Simulation summary

- HfNiPtZn in F-43m, neutral missing platinum atom (v_Pt), 32-atom supercell, referenced to the pure elements: DFT-PBEsol defect formation energy 2.1 eV
- Au3Pd in Pmm2, neutral hydrogen at an interstitial site (H_i), 32-atom supercell, Pd-rich conditions: optPBE-vdW (remark: doubtful: it includes the strain energy of another functional's geometry) defect formation energy 0.4 eV
- La6CO5 in C2/m, neutral La vacancy (site 2 of 2), 36-atom cell, from the pure elements: r2SCAN+rVV10 (remark: doubtful: it includes the strain energy of another functional's geometry) defect formation energy 2.6 eV
- MgS3Sr2 in P-3m1, neutral lithium at an interstitial site (Li_i), 24-atom supercell, referenced to the pure elements: DFT-HSE06 (remark: doubtful: it includes the strain energy of another functional's geometry) defect formation energy 1.8 eV
- Nb2RuSi2 in C2/m, neutral antisite silicon on the niobium sublattice (Si_Nb), 30-atom supercell, referenced to the pure elements: DFT-r2SCAN defect formation energy 2.0 eV
- CaIn2LaNi4 in Pmm2, neutral missing calcium atom (v_Ca), 32-atom supercell, referenced to the pure elements: DFT-HSE06 (remark: doubtful: it includes the strain energy of another functional's geometry) defect formation energy 2.7 eV
- GaIn7Se5Te3 in P3m1, neutral missing selenium atom (v_Se) (site 1 of 5), 48-atom supercell, referenced to the pure elements: r2SCAN+D3(BJ) defect formation energy 2.9 eV
- Br3K in R-3m, neutral missing bromine atom (v_Br) (4-fold site), 32-atom supercell, Br-rich conditions: DFT (LDA) (remark: doubtful: it includes the strain energy of another functional's geometry) defect formation energy 2.2 eV
- InN6Sc4Y in Pm, neutral missing nitrogen atom (v_N) (next to 1 In and 5 Sc), 24-atom supercell, referenced to the pure elements: OFR2 (remark: doubtful: it includes the strain energy of another functional's geometry) defect formation energy 3.3 eV
- Cu7Pt3 in P-1, neutral missing copper atom (v_Cu) (site 4 of 4), 30-atom supercell, Pt-rich conditions: DFT-PBEsol defect formation energy 1.3 eV
- B5N3P2 in R3m, neutral P-on-B antisite (site 3 of 5), 40-atom cell, from the pure elements: DFT-r2SCAN defect formation energy 5.8 eV
- Mg3Zn3S4Se2 in Cm, neutral Zn vacancy (site 2 of 3), 36-atom cell, from the pure elements: DFT-HSE06 defect formation energy 4.1 eV